DFT results

AuBi5Ca6 (Cmmm, no. 65) by r2SCAN+rVV10 → states at Fermi level with spin-orbit coupling 0.44 per eV per atom